We ran r2SCAN+U on Ba₄MgU₃O₁₂ (C2/m, No. 12) and found that its electron mass (along a) is 2.5 m_e and its electron mass (along b) is 2.6 m_e.